First-principles data

* Ba2LaTaS6 in R-3: PBEsol (remark: doubtful) mean electronic relative permittivity 8.729, long-wavelength refractive index (mean over directions) 2.954
* Ag4Zn2Si2Se7S in P1: PBEsol (remark: doubtful) mean electronic relative permittivity 8.161, long-wavelength refractive index (mean over directions) 2.857
* CuAg2C3N3SeS2 in Cm: r²SCAN mean electronic relative permittivity 3.744, long-wavelength refractive index (mean over directions) 1.935
* BeCd3S4 in P-43m: r²SCAN+D4 mean electronic relative permittivity 5.428, long-wavelength refractive index (mean over directions) 2.330, birefringence (extraordinary less ordinary index) 0.000
* In2O3 in Pnma: r²SCAN (remark: doubtful) mean electronic relative permittivity 5.473, long-wavelength refractive index (mean over directions) 2.340; vs expt.: In2O3 (Ia-3): electronic permittivity 4.08 (single crystal), refractive index 2.043 (single crystal, at 800 nm)
* alpha-Mg2C3: r²SCAN mean electronic relative permittivity 5.148, long-wavelength refractive index (mean over directions) 2.269
* langasite-type Ca3Al3Si2TaO14: PBEsol mean electronic relative permittivity 3.333, long-wavelength refractive index (mean over directions) 1.826, birefringence (extraordinary less ordinary index) 0.050
* Sr3Sc2O5Se in P4/mmm, on the lattice of Sr3Sc2O5Te: r²SCAN mean electronic relative permittivity 4.332, long-wavelength refractive index (mean over directions) 2.081, birefringence (extraordinary less ordinary index) 0.000
* Ba2HgO2Cl2 in C2/m: r²SCAN+D3(BJ) mean electronic relative permittivity 3.372, long-wavelength refractive index (mean over directions) 1.836
* Cs2N3I in P4/mbm: PBEsol mean electronic relative permittivity 3.092, long-wavelength refractive index (mean over directions) 1.758, birefringence (extraordinary less ordinary index) -0.121
* SrCu2SiS3Se in P1, -0.8% biaxial strain in the (001) plane: r²SCAN+D4 mean electronic relative permittivity 6.009, long-wavelength refractive index (mean over directions) 2.451
* NaLiZnSe2 in Cm: PBEsol (remark: doubtful) mean electronic relative permittivity 5.795, long-wavelength refractive index (mean over directions) 2.407
* CsAsTe2 in R3m: PBEsol (remark: doubtful) mean electronic relative permittivity 15.62, long-wavelength refractive index (mean over directions) 3.953
* InGa3AlP5 in R3m: PBEsol (remark: doubtful) mean electronic relative permittivity 10.34, mean lattice thermal conductivity at 300 K 31.23 W/(m K), lattice thermal conductivity across the c axis at 300 K 37.54 W/(m K), lattice thermal conductivity along the c axis at 300 K 18.60 W/(m K), mean lattice thermal conductivity at 300 K with a single isotope of each element 32.16 W/(m K), long-wavelength refractive index (mean over directions) 3.216
* Li2GeSeTe in P2_1/m: PBEsol (remark: doubtful) mean electronic relative permittivity 9.934, long-wavelength refractive index (mean over directions) 3.152
* Cs2SeF2BrCl3 in Fmm2: PBEsol mean electronic relative permittivity 3.199, long-wavelength refractive index (mean over directions) 1.788